Q: What does PBE+D3(BJ) give for Rb4SrSe2F2 (P4/mmm) (remark: doubtful)?
A: The harmonic mean of the directional hole effective masses is 3.014 m0.

Task: estimate the PBE+D3(BJ) result for Ga2SeS (P3m1).
Answer: energy difference ΔE with respect to the P-6m2 ordered configuration 0.003 meV atom⁻¹

Task: estimate the DFT-r2SCAN result for B2 ScCd (Pm-3m) (under 1 GPa).
Answer: bulk elastic modulus 78 GPa

Q: What does PET-MAD-S 1.6 (machine-learned potential) give for B2 WMo (biaxial ε∥ = +1.5%, (001) plane)?
A: The E_strained − E_unstrained is 8.051 meV atom⁻¹ and the half-trace of the in-plane stress tensor (compression negative) is 5.572 GPa.

Task: estimate the DFT-r2SCAN result for RuCoNiSi6 (ruthenium cobalt nickel silicide) (I4mm) (remark: doubtful: it includes the strain energy of another functional's geometry).
Answer: formation energy from the elements -0.36 eV per atom

Q: What does AM05 give for cubic NaAsF6 (keeping the NaPF6 lattice)?
A: The average electron effective mass is 0.97 m0.

Q: What does DFT-PBE give for SiNbCN (P4/mmm)?
A: The volumetric mass density is 5.785 g cm⁻³, the avg. NN distance rNN is 2.180 Å, the lattice parameter a is 3.111 Å, the c lattice constant is 4.360 Å and the mean distance between the silicon site and the 6 closest atoms is 2.193 Å.

Task: estimate the DFT-PBE result for HfTaSi4 (hafnium tantalum silicide) (P2/c).
Answer: calculated band gap 0.00 eV